Computed values

At the r²SCAN with HSE06 band edges level, Oᵢ in orthorhombic Sn₃TiO₈ (space group Immm, #71) (remark: further charges may be stable) shows a zero-phonon transition energy for hole capture by the q = -2 defect of 2.29 eV, a reorganisation energy λ for hole capture by a centre of charge -2 of 1.44 eV, a mean phonon energy Eph for capture of a hole by the -2 charge state of 41 meV, a lower bound on the electron–phonon coupling strength (Huang–Rhys S) for hole capture at defect charge -2 of 35.1, a classical barrier height Eb for nonradiative h⁺ capture at q = -2 of 0.13 eV and a vertical emission energy for radiative hole capture by the -2 state of 0.85 eV.